DFT results

[DFT (r2SCAN)] InAs (F-43m), in compression along [110], other stresses relaxed (remark: past the first instability in r2SCAN): shortest interatomic distance d(In–As) at the highest stress for pairs that were neighbours before straining = 2.6 Å, maximum In–As bond length at peak stress (bonds as defined in the unstrained crystal) = 2.62 Å